Simulation summary

Formula  Symmetry  Functional  Formation energy [eV atom⁻¹]
Ru2InSb5  C2/m  r2SCAN+rVV10  0.0
ZrSe$_{4}$  P$\bar{1}$  r2SCAN+rVV10  -1.0
thallium iron telluride TlFeTe2  C2/c  r2SCAN+rVV10  -0.1
TmAl$_{3}$C$_{3}$  P6$_{3}$/mmc  DFT (r2SCAN)  -0.5